Relaxed structures from a DFT study of the gas-phase ligand exchange Ni(acac)2 + SiH3N(CH3)2 → Ni(N(CH3)2)(acac) + SiH3OC(CH3)(CHC(CH3)(O)); acac: acetylacetonate

They can include metastable forms and fragments. Learned potentials proposed many of the starting structures.

The reactants' complex (12 C, 23 H, 1 N, 1 Ni, 4 O and 1 Si atoms, triplet), relaxed in ωB97X-D3(BJ):
42
pbc="F F F"
Ni -0.146 -0.177 -0.291
C -3.735 2.113 -0.868
H -4.009 2.95 -1.525
H -3.882 2.409 0.182
H -4.403 1.26 -1.061
C -2.302 1.664 -1.056
O -1.936 0.7 -0.32
C -1.495 2.327 -2.003
H -1.943 3.14 -2.574
C -0.16 1.978 -2.29
C 0.585 2.739 -3.365
H 1.498 3.173 -2.931
H 0.902 2.031 -4.146
H -0.02 3.536 -3.819
O 0.501 1.06 -1.72
C 2.789 -3.259 -0.912
H 2.851 -4.321 -0.639
H 3.666 -2.727 -0.511
H 2.822 -3.158 -2.008
C 1.532 -2.592 -0.396
O 1.414 -1.364 -0.683
C 0.608 -3.355 0.348
H 0.832 -4.408 0.514
C -0.58 -2.838 0.894
C -1.479 -3.744 1.704
H -2.498 -3.702 1.29
H -1.129 -4.784 1.725
H -1.532 -3.357 2.734
O -0.977 -1.636 0.79
C 2.155 1.107 0.962
H 2.655 1.729 1.727
H 2.66 0.136 0.891
H 2.234 1.596 -0.019
N 0.731 0.905 1.295
C 0.045 2.205 1.423
H 0.075 2.736 0.461
H -1.006 2.044 1.692
H 0.529 2.834 2.193
Si 0.55 -0.068 2.765
H 1.204 -1.378 2.566
H -0.878 -0.163 3.127
H 1.271 0.66 3.852

An intermediate (12 C, 23 H, 1 N, 1 Ni, 4 O and 1 Si atoms, triplet), relaxed in ωB97X-D3(BJ):
42
pbc="F F F"
Ni 0.678 0.104 0.324
C -4.349 1.232 -1.902
H -3.857 1.547 -2.835
H -5.033 0.399 -2.106
H -4.917 2.097 -1.526
C -3.291 0.875 -0.894
O -2.461 1.8 -0.637
C -3.264 -0.412 -0.323
H -4.016 -1.136 -0.631
C -2.275 -0.81 0.574
C -2.197 -2.224 1.069
H -3.06 -2.824 0.752
H -1.269 -2.662 0.669
H -2.125 -2.221 2.167
O -1.369 -0.015 1.024
C 1.223 -3.562 -1.757
H 2.045 -3.978 -2.355
H 0.325 -3.462 -2.387
H 0.976 -4.262 -0.943
C 1.557 -2.214 -1.161
O 0.628 -1.683 -0.47
C 2.824 -1.655 -1.388
H 3.524 -2.219 -2.004
C 3.273 -0.436 -0.834
C 4.689 0.018 -1.106
H 4.658 1.004 -1.596
H 5.248 -0.686 -1.737
H 5.213 0.148 -0.147
O 2.588 0.336 -0.1
C 0.262 1.34 3.042
H -0.059 2.238 3.602
H 1.203 0.976 3.49
H -0.51 0.57 3.167
N 0.45 1.641 1.626
C 1.472 2.67 1.443
H 1.621 2.864 0.373
H 2.434 2.335 1.862
H 1.178 3.617 1.932
Si -1.081 1.929 0.602
H -0.16 1.197 -0.638
H -0.727 3.272 0.052
H -2.046 2.249 1.706
